First-principles data

Calculations on the reaction C5H9O2* → C4H9* + CO2 at a full inhibitor layer of pivalic acid (bound by tBuCOOH → C5H9O2* + ½ H2; 3.4 per nm²) on bare Cu(111) (1.48 nm² cell) with transition-state theory on optB88-vdW//r²SCAN+rVV10 (remark: r2SCAN+rVV10 missed its lab check on layers' densities and losses; faster ways of decomposing weren't searched; with estimated vibrations) yield a lg(r_net / s⁻¹) per site, competing pathways excluded, T = 150 °C of -19.8, a lg(r_net / s⁻¹) per site, competing pathways excluded, T = 250 °C of -13.5, a lg(r_net / s⁻¹) per site, competing pathways excluded, T = 350 °C of -9.2 and a lg(r_net / s⁻¹) per site, competing pathways excluded, T = 450 °C of -6.1. Calculations on the reaction RuCpEt(CO)2 → Ru(C5H5)Et(CO)* + CO* (RuCpEt(CO)2 = dicarbonyl(cyclopentadienyl)(ethyl)ruthenium) on bare TiN(100) (1.16 nm² cell) with r²SCAN+rVV10 (remark: this method missed its lab check on barriers) yield an activation energy E_a referenced to the adsorbed state of 1.14 eV and a transition-state energy relative to the separated reactants of -0.62 eV. Calculations on the reaction Ru(tmm)(CO)3 → Ru(tmm)(CO)2* + CO (Ru(tmm)(CO)3 = tricarbonyl(trimethylenemethane)ruthenium) on Si(110), with one H on each top Si atom (1.25 nm² cell) with optB88-vdW//r²SCAN+rVV10 (remark: not checked against measurements) yield a reaction energy from the separated reactants to the adsorbed products of 0.44 eV, a ΔE_rxn (separated reactants → separated products) of 0.64 eV and an E_des of the gaseous product of 0.19 eV. Calculations on the reaction O-H* + Ru(EtCp)(dmpd) → O-Ru(dmpd)* + EtCpH (Ru(EtCp)(dmpd) = (2,4-dimethylpentadienyl)(ethylcyclopentadienyl)ruthenium) on hydroxylated m-ZrO2(-111), bridging OH coverage 4.5 nm⁻² (1.33 nm² supercell) with HSE06-D3(BJ)//r²SCAN+rVV10 (remark: r2SCAN+rVV10 missed its lab check on barriers; crowded by its periodic images) yield an activation energy E_a referenced to the adsorbed state of 1.89 eV and a transition-state energy relative to the separated reactants of 0.64 eV.